Formula & Symmetry & System & Functional & Remark & Result \\
\hline
Mn-Pt compound MnPt3 & P63/mmc & - & GGA-PBEsol & - & E_f -0.24 eV atom⁻¹ \\
ordered ScGa0.5Al0.5O3 & R-3 & - & HSE & - & hole conductivity effective mass (directional harmonic mean) 1.145 mₑ \\
Mg-Sc-Ir-Cu compound MgSc4Ir2Cu & R-3m & neutral Ir vacancy, 32-atom supercell, elemental reference states & r²SCAN+SOC & doubtful: it includes the strain energy of another functional's geometry & defect formation enthalpy ΔHf 3.46 eV \\
ordered InAs0.875Sb0.125 & I-42m & neutral As vacancy (site 2 of 3), 32-atom supercell, elemental reference states & MACE-MPA-0 (machine-learned potential) & - & defect formation enthalpy ΔHf 1.86 eV \\
lead tin sulfide Pb3SnS4 & C2/m & (010) surface plane, 8.3 Å slab & HSE03 & - & calculated band-gap energy 1.59 eV \\
Nb8RuIr3Co12 & R-3m & - & GGA-PBEsol & - & E_f -0.24 eV atom⁻¹ \\
YAg2Al2 & Cmme & Cd substituting for Al (5-fold site), 1 in 12 & GGA-PBEsol & - & substitution energy E_sub 0.78 eV \\
tin zirconium oxide SnZrO3 & R-3 & neutral O vacancy, supercell size: 40 atoms & HSE & - & calculated HOMO-LUMO gap 1.621 eV \\
Ga4In3P6As & Cm & neutral In vacancy (site 3 of 3), supercell size: 28 atoms & N12 & doubtful: the moment doesn't fit the electron count, so bands are partly filled on this k-mesh & total spin moment ms of the cell 1.822 μB; max. atomic spin moment ms 0.292 μB \\
BiZnMgSbN4 & Pc & - & MACE-MPA-0+D3(BJ) (machine-learned potential) & doubtful: it relaxed to a cell whose proportions differ from the given one's by over 8% & K0 123 GPa \\
Na-Mn-Bi compound NaMnBi & P4/nmm & Ge on the Bi site, 1 out of 8 & r²SCAN & doubtful & total spin moment ms of the cell 0.111 μB; max. atomic spin moment ms 4.354 μB \\
MnGeCl4 & C2/m & nanosheet, number of layers: 1 & PBEsol+DMFT & - & largest paramagnetic-state d-shell local moment at long times 4.871 μB; largest equal-time local magnetic moment of any d shell 4.884 μB \\
calcium palladium nitride Ca4Pd2N & I4/mmm & (100) surface plane, 11.7 Å slab & GGA-PBEsol & - & E_vac − EF 2.80 eV \\
TiNbRu2 & P4/mmm & V substituting for Nb, 1 in 8 & r²SCAN & - & unit-cell parameter a 3.058 Å; c-axis lattice parameter 12.78 Å; ΔV_atom/V_atom -0.805 % \\
yttrium scandium indium nitride Y2Sc3In2N7 & R3m & S on the N site (site 3 of 7), 1 out of 21 & r²SCAN+D3(BJ) & doubtful & substitution energy E_sub 0.48 eV \\
yttrium zinc selenide Y4ZnSe3 & I4/mmm & neutral Se vacancy (site 1 of 2), supercell size: 32 atoms & r²SCAN+SOC & - & density of electronic states g(E) within roughly 0.4 eV on either side of the Fermi level 0.499 states/eV per atom \\
lanthanum nickel oxide LaNi2O4 & I41/a & neutral O vacancy, supercell size: 28 atoms & r²SCAN & - & calculated HOMO-LUMO gap 0.031 eV \\
ordered Ta0.125Nb0.875 & I4/mmm & (100) surface plane, 11.6 Å slab & GGA-PBEsol & - & surface energy γ 2.36 J/m² \\
plutonium (Pu) & Fddd & (010) surface plane, 12.4 Å slab & MS-B86bl & doubtful: it includes the strain energy of another functional's geometry & surface energy γ 2.33 J/m² \\
TiScSrBaO6 & F-43m & - & vdW-DF-cx & - & density of electronic states g(E) within roughly 0.4 eV on either side of the Fermi level 0.598 states/eV per atom \\
lanthanum iridium rhodium oxide La6IrRhO14 & C2/m & - & N12 & - & magnetic moment 0.01 μB/atom \\
ordered TiCoCuGa0.5Al0.25In0.25 & I-42m & - & SOGGA & - & E_f -0.35 eV atom⁻¹ \\
Ti-Rh-Al compound Ti6Rh7Al16 & Fm-3m & Cd on the Al site (9-fold site), 1 out of 16 & HSE & - & density of electronic states g(E) within roughly 0.4 eV on either side of the Fermi level 0.405 states/eV per atom \\
In4GaAs3Sb2 & R3m & (11-20) surface, 6.6 Å film & GGA-PBEsol & - & surface energy γ 0.48 J/m² \\